Calculated properties

DFT (r2SCAN) predicts that a neutral V_{Pd} center (site 2 of 3) in Ca2 Pd3 Sb4 [#139] (supercell of 36 atoms) has an average outward movement of the atoms coordinating the defect site of -0.102 Å and a maximum host-atom displacement of 0.107 Å.
hybrid DFT (HSE06) gives a neutral In_{Nb} center in In1 Nb1 O4 [#30] (supercell of 24 atoms) an average outward movement of the atoms coordinating the defect site of 0.197 Å and a maximum host-atom displacement of 0.243 Å.
DFT (r2SCAN) gives a neutral Ga-on-Sb antisite in Sc10Ga3Sb3 [P-62m] (32-atom cell) an average outward movement of the atoms coordinating the defect site of -0.064 Å and a maximum host-atom displacement of 0.105 Å.
DFT (r2SCAN) predicts that a neutral V_{Ni} center (next to 3 Au, 3 Bi, 2 In and 6 Ni) in Au1 Bi1 In1 Ni3 [#156] (supercell of 36 atoms) has an average outward movement of the atoms coordinating the defect site of 0.020 Å and a maximum host-atom displacement of 0.267 Å.
DFT (r2SCAN) predicts that a neutral Co_{Mn} center in Co9 Mn1 V2 [#123] (supercell of 48 atoms) (remark: doubtful) has an average outward movement of the atoms coordinating the defect site of -0.048 Å and a maximum host-atom displacement of 0.052 Å.
DFT-PBEsol predicts that a neutral Cr_{Mn} center in Ce1 Cr4 Mn3 O12 [#204] (supercell of 40 atoms) (remark: not the ground state) has an average outward movement of the atoms coordinating the defect site of 0.031 Å and a maximum host-atom displacement of 0.032 Å.
DFT (r2SCAN) gives a neutral V_{Te} center in Ir1 Te2 Zr6 [#157] (supercell of 27 atoms) an average outward movement of the atoms coordinating the defect site of -0.001 Å and a maximum host-atom displacement of 0.113 Å.
DFT (r2SCAN) gives a neutral V_{Rh} center in Ge4 Pd3 Rh1 [#6] (supercell of 32 atoms) an average outward movement of the atoms coordinating the defect site of -0.062 Å and a maximum host-atom displacement of 0.124 Å.
DFT (r2SCAN) gives a neutral La-on-In antisite in MgLaZn2In [I-4m2] (25-atom cell) an average outward movement of the atoms coordinating the defect site of 0.172 Å and a maximum host-atom displacement of 0.174 Å.
DFT (r2SCAN) predicts that a neutral V_{H} center in F2 H1 Li1 [#166] (supercell of 32 atoms) has an average outward movement of the atoms coordinating the defect site of -0.139 Å and a maximum host-atom displacement of 0.139 Å.
hybrid DFT (HSE06) gives a neutral O vacancy (site 1 of 4) in SrGa2B2O7 [Cmcm] (48-atom cell) an average outward movement of the atoms coordinating the defect site of -0.294 Å and a maximum host-atom displacement of 0.613 Å.
DFT (r2SCAN) predicts that a neutral V_{Te} center (site 2 of 7) in Se1 Te7 Zn8 [#156] (supercell of 48 atoms) has an average outward movement of the atoms coordinating the defect site of -0.121 Å and a maximum host-atom displacement of 1.260 Å.